Crystal; Method; Valence band offset of the film with respect to the substrate [eV]; Conduction band offset of the film with respect to the substrate [eV]
P-3m1 SnS2(0001) on P63mc GaN(0001)A; r2SCAN+rVV10 with HSE06 band edges; 0.662; -0.255
rhombohedral LaAlO3(11-20)/cubic ZnTe(110); r2SCAN+rVV10 with HSE06 band edges; -3.03; 0.176